Simulation summary

Within r²SCAN+rVV10, Mg2CdTe3 (space group Cc) is found to have a lattice thermal conductivity in its best direction at 300 K by the Boltzmann equation in r2SCAN of 4.81 W/(m K).

La2SiO5 (space group P21/c) was studied in r²SCAN, where its lattice thermal conductivity in its best direction at 300 K by the Boltzmann equation in r2SCAN equals 3.63 W/(m K) and its rise in the lattice thermal conductivity in r2SCAN at 300 K with one isotope of each element equals 0.19 %.

Within r²SCAN, half-Heusler YPdSb (space group F-43m) is found to have a lattice thermal conductivity in its best direction at 300 K by the Boltzmann equation in r2SCAN of 7.14 W/(m K).

Li2HfN2 (lithium hafnium nitride) (space group P-3m1) was studied in r²SCAN, where its lattice thermal conductivity in its best direction at 300 K by the Boltzmann equation in r2SCAN equals 16.22 W/(m K).

Within r²SCAN, BaTiTeO6 (space group P312) is found to have a lattice thermal conductivity in its best direction at 300 K by the Boltzmann equation in r2SCAN of 5.87 W/(m K).

Within r²SCAN+rVV10, SrWN3 (strontium tungsten nitride) (space group P21/c) (temperature: 300, grain: 20) is found to have a lattice thermal conductivity in its best direction at 300 K by the Boltzmann equation in r2SCAN of 3.19 W/(m K), a mean lattice thermal conductivity with one isotope of each element at 300 K by the Boltzmann equation in r2SCAN of 2.21 W/(m K), a share of the heat-carrying phonons' scattering that is by four-phonon collisions at 300 K by the Boltzmann equation in r2SCAN of 11.2 %, a free path beyond which half of the heat is carried at 300 K by the Boltzmann equation in r2SCAN of 11.7 nm, a lattice thermal conductivity along a at 300 K by the Boltzmann equation in r2SCAN of 1.98 W/(m K) and a lattice thermal conductivity along b at 300 K by the Boltzmann equation in r2SCAN of 1.53 W/(m K).

Within r²SCAN, GaTaO4 (gallium tantalum oxide) (space group Pnc2) is found to have a lattice thermal conductivity in its best direction at 300 K by the Boltzmann equation in r2SCAN of 7.58 W/(m K).

CdAs2 (cadmium arsenide) (space group I4122) was studied in r²SCAN+rVV10, where its lattice thermal conductivity in its best direction at 300 K by the Boltzmann equation in r2SCAN equals 5.51 W/(m K).

Within r²SCAN, Cu2MgSnTe4 (copper magnesium tin telluride) (space group I-42m) is found to have a lattice thermal conductivity in its best direction at 300 K by the Boltzmann equation in r2SCAN of 6.43 W/(m K).

Within r²SCAN+rVV10, ordered Mg0.8Cd0.2Te (space group I-4) (temperature: 300) is found to have a lattice thermal conductivity in its best direction at 300 K by the Boltzmann equation in r2SCAN of 5.96 W/(m K), a mean lattice thermal conductivity with one isotope of each element at 300 K by the Boltzmann equation in r2SCAN of 5.92 W/(m K), a share of the heat-carrying phonons' scattering that is by four-phonon collisions at 300 K by the Boltzmann equation in r2SCAN of 16.0 %, a free path beyond which half of the heat is carried at 300 K by the Boltzmann equation in r2SCAN of 198.7 nm, a lattice thermal conductivity along a at 300 K by the Boltzmann equation in r2SCAN of 5.96 W/(m K) and a lattice thermal conductivity along b at 300 K by the Boltzmann equation in r2SCAN of 5.96 W/(m K).

Within r²SCAN+rVV10, AgCuHgSiS4 (space group Pc) (temperature: 300) is found to have a lattice thermal conductivity in its best direction at 300 K by the Boltzmann equation in r2SCAN of 0.64 W/(m K), a mean lattice thermal conductivity with one isotope of each element at 300 K by the Boltzmann equation in r2SCAN of 0.60 W/(m K), a share of the heat-carrying phonons' scattering that is by four-phonon collisions at 300 K by the Boltzmann equation in r2SCAN of 30.2 %, a free path beyond which half of the heat is carried at 300 K by the Boltzmann equation in r2SCAN of 29.7 nm, a lattice thermal conductivity along a at 300 K by the Boltzmann equation in r2SCAN of 0.59 W/(m K) and a lattice thermal conductivity along b at 300 K by the Boltzmann equation in r2SCAN of 0.59 W/(m K).

Within r²SCAN+rVV10, AgAlSnSe4 (silver aluminum tin selenide) (space group I-4) is found to have a lattice thermal conductivity in its best direction at 300 K by the Boltzmann equation in r2SCAN of 2.10 W/(m K).